At the PBEsol level, rhombohedral NaHfS<sub>2</sub> (space group R-3m) shows a C<sub>13</sub> of 37.77 GPa, a C<sub>33</sub> of 98.59 GPa, a C<sub>44</sub> of 39.26 GPa, a direction-averaged Drude plasma frequency of 4.243 eV, an intraband plasma energy for polarisation parallel to the basal plane of 5.090 eV and a Drude plasma frequency for light polarized along c of 1.478 eV.
According to PBEsol, tetragonal ScPt<sub>2</sub>Ga (space group P4/mmm) has a C<sub>13</sub> of 110.9 GPa, a C<sub>33</sub> of 339.9 GPa, a C<sub>44</sub> of 46.95 GPa, a direction-averaged Drude plasma frequency of 5.436 eV, an intraband plasma energy for polarisation parallel to the basal plane of 6.579 eV and a Drude plasma frequency for light polarized along c of 1.446 eV.
According to HSE06, rhombohedral YNi<sub>2</sub>In (space group R-3m) has a C<sub>13</sub> of 52.20 GPa, a C<sub>33</sub> of 76.83 GPa, a C<sub>44</sub> of 38.82 GPa, an isotropic Poisson ratio (VRH) of 0.293, a longitudinal sound velocity v<sub>l</sub> (polycrystalline) of 4.200 km/s and a polycrystalline transverse sound velocity of 2.274 km/s.
According to PBEsol, hexagonal YAlSn (space group P-6m2) has a C<sub>13</sub> of 37.85 GPa, a C<sub>33</sub> of 97.41 GPa, a C<sub>44</sub> of 49.36 GPa, an isotropic Poisson ratio (VRH) of 0.272, a longitudinal sound velocity v<sub>l</sub> (polycrystalline) of 4.648 km/s and a polycrystalline transverse sound velocity of 2.603 km/s.